Simulation summary

According to DFT (LDA), the (100) surface plane of B1 Co1 La1 N1 (P4/nmm) (5.5 Å thick film) has an E_vac − EF of 3.45 eV. According to DFT-PBEsol, Al3 Co2 Ir4 Ni2 Sc5 (Pm) has a calculated band gap Eg of 0.00 eV.